Computed values

DFT-r2SCAN gives a Pb dopant on a Sc site (Pb<sub>Sc</sub>) in scandium orthoaluminate perovskite (Pnma) (1 in 8) a total spin moment per cell of 1 μ_B and a maximum site-projected spin moment of 0.205 μ_B.

DFT-HSE06 gives monoclinic In<sub>4</sub>Al<sub>4</sub>As<sub>3</sub>Sb<sub>5</sub> (Cm) a calculated largest energy gap near the Fermi level of 0.888 eV and a calculated HOMO-LUMO energy gap ΔE<sub>HL</sub> of 0.888 eV.

DFT-HSE06 gives orthorhombic Mo-Pd compound MoPd<sub>2</sub>(100) (Cmcm) (12.3 Å film) a D(E) averaged from about 0.2 eV below to about 0.2 eV above E<sub>F</sub> of 0.585 states/eV per atom.

optPBE-vdW gives a Sc dopant on a Sn site (Sc<sub>Sn</sub>) in tetragonal Rh-Sn compound RhSn<sub>2</sub> (I4/mcm) (1 in 16) (remark: doubtful: it includes the strain energy of another functional's geometry) a substitution energy of -1.39 eV.

DFT-HSE06 predicts that rhombohedral InGa<sub>3</sub>N<sub>2</sub>Sb<sub>2</sub>(11-20) (R3m) (7.6 Å film) has an electron affinity (EA) of 4.36 eV.

DFT (LDA) gives an atomically thin sheet of monoclinic magnesium nickel bromide Mg<sub>2</sub>NiBr<sub>6</sub> (C2/m) (1 layer) an electron affinity (EA) of 5.91 eV.

RS-DDH gives a neutral S vacancy (V<sub>S</sub>) in tetragonal magnesium zinc sulfide MgZnS<sub>2</sub> (P-4m2) (under +1.5% of biaxial strain in the (001) plane, 32-atom cell) a calculated largest energy gap near the Fermi level of 3.166 eV and a calculated HOMO-LUMO energy gap ΔE<sub>HL</sub> of 3.166 eV.

PET-OMat-S+D3(BJ) (machine-learned potential) gives a neutral In vacancy (V<sub>In</sub>) (site 2 of 4) in hexagonal In<sub>2</sub>SeS (P6<sub>3</sub>mc) (48-atom cell, from the pure elements) a formation energy of 2.74 eV.

HSE06+D3 gives B2TeSeS2 (P-1) (remark: doubtful) a m<sub>e</sub>* of 1.48 mₑ.

DFT-r2SCAN predicts that a neutral Co vacancy (V<sub>Co</sub>) (next to 6 Al, 6 Co and 2 Ge) in orthorhombic cobalt aluminum germanide Co<sub>4</sub>Al<sub>3</sub>Ge (Pmmm) (32-atom cell, from the pure elements) (remark: doubtful) has a formation energy of 0.70 eV.

DFT-HSE06 predicts that NpTe (Fm-3m) has a maximum site-projected spin moment of 3.849 μ_B.

DFT-PBEsol predicts that orthorhombic scandium cobalt arsenide Sc<sub>2</sub>CoAs(110) (Amm2) (7.8 Å film) has an electron affinity (EA) of 3.49 eV.